r2SCAN run on YTi4N5 [P1] finished: density = 5.29 g/cc, decomposition energy (negative if stable) = 78 meV per atom, crystal binding energy relative to isolated atoms = 6.55 eV atom⁻¹, total density of states (TDOS) at E_F = 0.31 per eV per atom